r2SCAN+rVV10 gives La2PdAgSb4 in P-4m2 (remark: metallic, and in good metals electrons carry most of the heat) a bulk modulus divided by modulus of rigidity of 2.48, a longitudinal sound velocity of 3.73 km s⁻¹, a transverse elastic wave velocity vt of 1.91 km s⁻¹, a mean sound speed of 2.14 km s⁻¹, a Debye temperature of 216 K and a minimum lattice thermal conductivity κ_min of 0.48 W/m·K. DFT-r2SCAN predicts that LaY3Cu4 in P4/mmm has a copper electric field gradient (Vzz) of 1.32 ×10²¹ V/m², an asymmetry parameter of the electric field gradient at Cu of 0.90, an abs(CQ) for Cu of 7.02 MHz and a highest NQR transition frequency for Cu of 3.95 MHz. r2SCAN+SOC predicts that SrCeF6 in Fm-3m has a valence-band spin splitting of 0.00 meV, a spin-splitting parameter α of the valence band of 0.00 eV Å, a spin splitting of the conduction band of 0.00 meV and a spin-splitting strength α in the conduction band of 0.00 eV Å. DFT-r2SCAN gives RhPtZn4Si2 in P-6m2 a NN Pt–Si separation of 2.36 angstrom, a NN Rh–Si separation of 2.36 angstrom, a NN Rh–Zn separation of 2.60 angstrom and a nearest-neighbour Zn–Zn distance of 2.68 angstrom. DFT-r2SCAN gives BaVSbO6 in P-31c a number of 5p electrons per barium atom in filled states of 5.9, an occupied Ba 5p band center relative to the valence band maximum of -9.78 eV, a number of 3d electrons per vanadium atom in filled states of 2.8, an occupied V 3d band center relative to the valence band maximum of -3.08 eV, a number of 5s electrons per antimony atom in filled states of 0.7 and an occupied Sb 5s band center relative to the valence band maximum of -7.07 eV. DFT-r2SCAN gives Hf2Zr3Si4 in P21/c a plasma energy of 3.08 eV, a Fermi-surface rms average of vF of 3.76 ×10⁵ m/s, a product of resistivity and mean free path of 20.2 ×10⁻¹⁶ Ω m², a minimum unscreened plasma frequency of 2.70 eV, a max. plasma freq. of 3.59 eV and a ρλ along the most favorable axis of 14.9 ×10⁻¹⁶ Ω m². DFT-r2SCAN predicts that BaMgInSn2 in I-4m2 has a NN In–Sn separation of 2.98 angstrom, a NN Mg–Sn separation of 2.98 angstrom and a NN Ba–Sn separation of 3.72 angstrom. DFT-r2SCAN predicts that Li2Rh2GeO6 in C2/m has a mean atomic volume of 10 Å3/atom. DFT-r2SCAN gives Ra2GdAg5S6 in C2/m a magnetic ordering temperature in the mean-field approximation of 3.4 K, a Curie–Weiss θ of -3.6 K, an energy span of the magnon dispersion of 0.26 meV and a maximum magnon velocity of 0.17 km s⁻¹. r2SCAN+rVV10 gives Sr2LaN2 in R-3m a daylight transmittance of a 10 nm film of 60 %, a bandwidth of hyperbolic dispersion of 0.58 eV and an average imaginary part of the interband relative permittivity (800–2500 nm) of 1.0. r2SCAN+U+rVV10 predicts that Cs2MoBrCl6 in P-1 has an effective valence band density of states (300 K) of 6.4e+19 cm⁻³, a ΔE to next VB (same spin) of 0.01 eV and an absolute VBM↑–VBM↓ separation of 0.09 eV. DFT-r2SCAN gives Na3CrV2Se6 in C2/m a NN Cr–Se separation of 2.56 angstrom, a NN V–Se separation of 2.57 angstrom and a NN Na–Se separation of 2.95 angstrom. DFT-r2SCAN predicts that ZnAlCr4S8 in F-43m has a zinc electric field gradient (Vzz) of 0.00 ×10²¹ V/m², an aluminum electric field gradient (Vzz) of 0.00 ×10²¹ V/m², a chromium electric field gradient (Vzz) of -0.61 ×10²¹ V/m², an asymmetry parameter of the electric field gradient at Cr of 0.00, an abs(CQ) for Cr of 2.21 MHz and a highest NQR transition frequency for Cr of 1.11 MHz. DFT-r2SCAN predicts that DyCoIn5 in P4/mmm has a bulk elastic modulus of 78 GPa. r2SCAN shifted to the HSE06 gap predicts that ZnGa3ON3 in P1 has a zero-frequency electronic refractive index of 2.16, a high-frequency dielectric constant of 4.69, a refractive index n (λ = 589 nm) of 2.25, a static electronic birefringence of 0.024, a birefringence value (Δn) at λ = 589 nm of 0.021 and an absorption threshold for vertical transitions at α = 1 μm⁻¹ of 2.67 eV. DFT-r2SCAN predicts that Hf2MoGa5 in I4/mmm has a DOS at the Fermi level of 0.46 per eV per atom. r2SCAN+U gives Y2NiTiO6 in R3 a mean Ni spin magnetic moment including the spin polarization it induces of 2 μB. DFT-r2SCAN predicts that Ta4WCr in P4/mmm has a calculated band gap of 0.0 eV. DFT-r2SCAN predicts that ScGaSn2 in P4/mmm has a DOS at the Fermi level of 0.43 per eV per atom. DFT-r2SCAN gives WMoCr in P3m1 a NN Mo–Cr separation of 2.60 angstrom, a NN W–Cr separation of 2.60 angstrom and a NN W–Mo separation of 2.66 angstrom. DFT-r2SCAN gives Li4BaN2 in I41/amd a NN Li–N separation of 1.92 angstrom and a NN Ba–N separation of 2.78 angstrom. DFT-HSE06 predicts that Ho(SeO3)F in P21/c (remark: 4f levels left out) has a calculated Eg^dir of 6.02 eV. DFT-r2SCAN predicts that Y2Ni3Sn5 in Cmc21 has a DOS at the Fermi level of 0.37 per eV per atom. r2SCAN+U predicts that CaV2O5 in Pmmn has an average net Bader charge per Ca atom of 1.64 e, an average net Bader charge per V atom of 2.13 e and an average net Bader charge per O atom of -1.18 e.